| compound | symmetry | functional | result |
|---|---|---|---|
| mascagnite (ammonium sulfate) | - | HSE | calculated energy band gap 7.15 eV |
| monoclinic CuAgAuZn3 intermetallic | P21/m | r²SCAN | ε′(633 nm) -22; imaginary part of the dielectric function at 633 nm 13 |
| orthorhombic copper zinc ruthenium oxide (CuZnRuO4) | Imma | r²SCAN | magnetic moment per atom 0.14 μB per atom |
| monoclinic mercury cadmium indium iodide (HgCdIn2I4) | C2/m | r2SCAN+rVV10 | effective hole mass parallel to b 0.34 m_e; effective mass of holes at 6° to the bc-plane normal 0.39 m_e; m_h* (6° from c) 1.9 m_e |
| cubic ordered Zr0.5Ti0.5W2 | F-43m | r²SCAN | electronic DOS at the Fermi energy 0.38 per eV per atom |
| monoclinic La2IrGa intermetallic | P21/m | r²SCAN | hyperbolic bandwidth 0.00 eV; avg. Im ε_inter for λ from 800 to 2500 nm 45 |
| tetragonal magnesium rhodium platinum boride (Mg2Rh4Pt2B) | I4/mmm | r²SCAN | zz component of the B electric-field-gradient tensor in its principal axis system 0.19 ×10²¹ V/m²; η of the EFG at B 0.00; modulus of the boron nuclear quadrupole coupling e²Qq/h 0.187 MHz; highest ν_NQR(B) 0.094 MHz |
| tetragonal YBi2 intermetallic | I4/mcm | r2SCAN+rVV10 | n(Y 4d) per atom summed over filled states 2.0; n(Bi 6s) per atom summed over filled states 1.7; occupied Bi 6s band center relative to the Fermi level -10.68 eV; n(Bi 6p) per atom summed over filled states 3.4; occupied Bi 6p band center relative to the Fermi level -2.33 eV |
| hexagonal NaCaBi intermetallic | P-62m | r2SCAN+rVV10 | electron eff. mass (ab plane) 0.13 m_e; electron effective mass along c 0.080 m_e |
| monoclinic gold tin antimonide (Au3SnSb) | P21/m | r2SCAN+rVV10 | plasma frequency ω_p 4.13 eV; √⟨v_F²⟩ 7.32 ×10⁵ m/s; resistivity–mean free path product (ρλ) 22.5 ×10⁻¹⁶ Ω m²; minimum plasma frequency 3.40 eV; maximum plasma frequency 4.89 eV; ρλ along the most favorable axis 16.5 ×10⁻¹⁶ Ω m² |
| trigonal barium strontium indium germanide (BaSrIn2Ge2) | P-3m1 | r²SCAN | electronic DOS at the Fermi energy 0.39 per eV per atom |
| rhombohedral zinc cyanamide | R-3m | r²SCAN | VB1–VB2 splitting 0.00 eV |